Simulation summary

r2SCAN meta-GGA run on Mg5Si3 (I4/mcm) finished: density of states within about 0.4 eV of the Fermi level = 0.281 states/eV per atom
r2SCAN+D3(BJ) run on CaZn2 (P6_3/mmc), neutral vacant zinc site (Va_Zn) (6-fold site), supercell of 36 atoms finished: density of states within about 0.4 eV of the Fermi level = 0.442 states/eV per atom
r2SCAN meta-GGA run on SrLaRh5As2 (P4/mmm) finished: density of states within about 0.4 eV of the Fermi level = 0.476 states/eV per atom
HSE06 hybrid DFT run on AuAg (P-3m1), neutral argon interstitial (Ar_i), supercell of 36 atoms (remark: doubtful) finished: density of states within about 0.4 eV of the Fermi level = 0.263 states/eV per atom
DFT-LDA run on La4PoTe3 (Pm-3m), Sn substituting for Po, 1 in 4 finished: density of states within about 0.4 eV of the Fermi level = 0.563 states/eV per atom
HISS run on Mn6Al19Ga (Cm) finished: density of states within about 0.4 eV of the Fermi level = 0.304 states/eV per atom, spin polarisation near the Fermi level = -2.09 %, largest spin moment on one atom = 3.376 μB
r2SCAN meta-GGA run on Zr5AgSn3 (P6_3/mcm), neutral vacant zirconium site (Va_Zr) (14-fold site), supercell of 36 atoms finished: density of states within about 0.4 eV of the Fermi level = 0.710 states/eV per atom
DFT-LDA run on UWB4 (Cmmm), neutral U vacancy, 24-atom cell finished: density of states within about 0.4 eV of the Fermi level = 0.741 states/eV per atom, spin polarisation near the Fermi level = 8.57 %, largest spin moment on one atom = 0.453 μB
rev-vdW-DF2 run on Ca2Ir3PdGe4 (P-4m2) finished: density of states within about 0.4 eV of the Fermi level = 0.527 states/eV per atom
GGA-PBEsol run on Ti4Mo2Ge5 (C2/c), arsenic substituting for germanium (As_Ge) (next to 2 Ge, 4 Mo and 5 Ti), 1-in-20 replacement finished: density of states within about 0.4 eV of the Fermi level = 0.637 states/eV per atom
BEEF-vdW run on WSiC2 (R3m) finished: density of states within about 0.4 eV of the Fermi level = 0.368 states/eV per atom
optB88-vdW run on SrCuP (P-6m2), barium substituting for strontium (Ba_Sr), 1-in-8 replacement finished: density of states within about 0.4 eV of the Fermi level = 0.250 states/eV per atom
r2SCAN meta-GGA run on WC-type ruthenium monoboride, bismuth substituting for ruthenium (Bi_Ru), 1-in-18 replacement finished: density of states within about 0.4 eV of the Fermi level = 0.307 states/eV per atom
HSE06 hybrid DFT run on NiAuSn6 (C2/m) (remark: doubtful) finished: density of states within about 0.4 eV of the Fermi level = 0.391 states/eV per atom
r2SCAN meta-GGA run on HfCo3Al2 (P-3m1), neutral Hf vacancy, 36-atom cell (remark: doubtful) finished: density of states within about 0.4 eV of the Fermi level = 0.462 states/eV per atom, spin polarisation near the Fermi level = 23.54 %, net spin moment of the cell = 7.092 μB, largest spin moment on one atom = 1.427 μB
DFT-LDA run on HgTcF6 (C2/m) finished: density of states within about 0.4 eV of the Fermi level = 0.863 states/eV per atom